{"formula": "TiBaLi2O4", "sg": "I-42m, No. 121", "case": "+1.5% axial strain along [001] at fixed cross-section", "xc": "PET-OMAD-S (machine-learned potential)", "total energy per atom referenced to zero strain [meV/atom]": 0.890, "tension-positive uniaxial stress [GPa]": 1.423}
{"formula": "ordered Ga0.5Al0.5BSb2", "sg": "Pmm2, No. 25", "case": "biaxially strained by +2% in the (001) plane", "xc": "DFT (PBEsol)", "total energy per atom referenced to zero strain [meV/atom]": 6.334, "average of the two in-plane principal stresses (tension taken as positive) [GPa]": 2.236}